DFT results

- Li2RhAs [F-43m]: r2SCAN formation energy -0.59 eV atom⁻¹